DFT results

- HfSe (P63/mmc), neutral Hf vacancy, 36-atom cell: MS-PBEl average DOS within approximately ±0.4 eV of the Fermi level 0.345 states/eV per atom
- Pd2AsTe (P-6m2), (11-20) surface, 4.0 Å film: HSEsol calculated Eg 0.00 eV
- ZrTeSe₄ (#12), atomically thin sheet, 1 layer: rVV10 directionally averaged hole effective mass (harmonic mean) 0.273 mₑ
- Au₁₂CuIn₃ (#123), Ga on the In site (Ga_{In}) (site 1 of 2), 1 in 6: r²SCAN average DOS within approximately ±0.4 eV of the Fermi level 0.311 states/eV per atom
- Y₂ScAs₂ (#127), neutral Sc vacancy defect (Vac_{Sc}), 30-atom cell: r²SCAN average outward relaxation of the first-neighbor shell around the defect 0.110 Å, largest host-atom relaxation distance 0.161 Å
- ZrHf₂S (#63): HSE06 mean atomic volume 19.0 Å³/atom
- V4MoSn (Amm2): AM05 average DOS within approximately ±0.4 eV of the Fermi level 0.945 states/eV per atom
- YGa₂AlN₄ (#25), neutral Ga vacancy defect (Vac_{Ga}), 32-atom cell: HSE06 average outward relaxation of the first-neighbor shell around the defect 0.269 Å, largest host-atom relaxation distance 0.395 Å
- Ru2Ir2CuAl3 (R-3m), (11-20) surface, 10.5 Å film: v2-sregTM calculated Eg 0.00 eV
- Rh₅CoAl₄, (110)-oriented film, about 8 Å thick, with Cu for the outermost Al: HSE06 average DOS within approximately ±0.2 eV of the Fermi level 0.382 states/eV per atom, spin polarization around the Fermi energy -10.78 %, largest on-site spin moment 2.495 μ_B
- Mo₅RuPtAl (#25), Ag on the Pt site (Ag_{Pt}), 1 in 4: LDA (remark: doubtful: it includes the strain energy of another functional's geometry) energy of substitution 1.99 eV
- SrCaCl4 (Cmmm): LDA mean atomic volume 28.7 Å³/atom